{"compound": "HfPtSi2", "space_group": "Pmn21", "method": "DFT (PBEsol)", "formation energy [eV per atom]": -0.7}
{"compound": "ordered Hf0.25Zr0.75O2", "space_group": "#25", "method": "DFT (PBE)", "lattice constant a [Å]": 3.615, "lattice constant b [Å]": 7.227, "lattice constant c [Å]": 5.268}
{"compound": "rutile SnO2", "space_group": "P42/mnm", "system": "(001) surface, 4.9 Å film", "method": "DFT (PBE)", "electron affinity [eV]": 5.8, "observed": "SnO2 (P42/mnm): electron affinity 4.5 eV"}
{"compound": "B2 rhodium aluminide", "system": "(110) surface plane, 10.6 Å film", "method": "DFT (PBE)", "density of states within about 0.2 eV of the Fermi level [states/eV per atom]": 0.376}
{"compound": "ordered In0.8Ga0.2P", "space_group": "#8", "system": "neutral point defect Ga_P (site 2 of 5), 30-atom cell", "method": "DFT-LDA", "remark": "doubtful", "net spin moment of the cell [μB]": 0.193, "largest spin moment on one atom [μB]": 0.052}
{"compound": "LiYGa4", "space_group": "P-6m2", "system": "Hf substituting for Y, 16.7% Hf", "method": "r2SCAN meta-GGA", "remark": "doubtful", "density of states within about 0.4 eV of the Fermi level [states/eV per atom]": 0.161}
{"compound": "ordered Zn0.5Hg0.5S0.5Te0.5", "space_group": "#156", "method": "r2SCAN meta-GGA", "theoretical band gap [eV]": 0.0}
{"compound": "NiIrSi", "space_group": "#189", "method": "PET-OMat-S (machine-learned potential)", "formation energy [eV per atom]": -0.5}
{"compound": "α-lead(II) oxide", "system": "neutral point defect V_Pb, under -1.5% of biaxial strain in the (001) plane, 32-atom cell, O-rich", "method": "DFT-LDA", "formation energy [eV]": 1.5}
{"compound": "AlB2P2As", "space_group": "#156", "method": "DFT (PBEsol)", "bulk modulus [GPa]": 108}
{"compound": "strontium disilicide", "system": "(001) film, about 8 Å thick, with Ga for the outermost Si", "method": "HSE06 hybrid DFT", "work function [eV]": 3.2}
{"compound": "ordered K0.75Na0.25Ta0.5Nb0.5O3", "space_group": "#115", "method": "LAK", "remark": "doubtful", "mean electron effective mass [electron masses]": 0.46}